When ordered Sr0.5Ca0.5TcO4 (I-4) is calculated with HSE06, the calculated bandgap is 1.62 eV.